DFT results

bare Ru(0001) surface, surface Ru atom (bonded to 9 Ru, and to F of the adsorbate; level with the adsorbate-free surface's top heavy atom; one of 3 alike) beside intact adsorbed TiF4, adsorbed at an areal density of 0.99/nm² | PBEsol ΔSCF on r2SCAN+rVV10 geometries (remark: its lab check passed, but had no case like this) | core-level Ru 3d5/2 binding energy (from the Fermi level, calibrated to one measured line): 279.86 eV | core-level Ru 3d5/2 binding-energy shift (relative to the substrate's own line): -0.13 eV